DFT results

We ran HISS on trigonal Sc₂Zr₃N₄ (space group P3̄m1, #164) (remark: doubtful: the average over energy may be far from the value at the Fermi level itself, and can even change the other way) and found that its electronic density of states near the Fermi level (within about 0.2 eV) is 0.252 states/eV per atom.
When rhombohedral TiZn₆ (space group R3̄m, #166) is calculated with HSE06, the electronic density of states near the Fermi level (within about 0.2 eV) is 0.370 states/eV per atom.
We ran optPBE-vdW on a (100)-cut slab of BaNi₂Si (~10 Å thick, outermost Ba replaced by Sr) and found that its electronic density of states near the Fermi level (within about 0.2 eV) is 0.560 states/eV per atom.
We ran PBEsol on the tetragonal ZrInTe (100) surface (space group I4/mmm, #139) (4.0 Å thick film) and found that its electronic density of states near the Fermi level (within about 0.2 eV) is 1.066 states/eV per atom.
When tetragonal RuPtNi₂ (space group P4/mmm, #123) is calculated with WC, the electronic density of states near the Fermi level (within about 0.2 eV) is 1.121 states/eV per atom.
When the orthorhombic La₅RuSn₂ (010) surface (space group Pbam, #55) (18.7 Å thick film) is calculated with r2SCAN+D3(BJ)+SOC, the electronic density of states near the Fermi level (within about 0.2 eV) is 0.898 states/eV per atom.
When monoclinic WSnS₂Te₂ (space group Cm, #8) is calculated with r2SCAN+rVV10, the electronic density of states near the Fermi level (within about 0.2 eV) is 0.327 states/eV per atom.
We ran r²SCAN on a (110)-cut slab of Sc₃Pd₂Zn (~9 Å thick, outermost Pd replaced by Cu) and found that its electronic density of states near the Fermi level (within about 0.2 eV) is 0.876 states/eV per atom.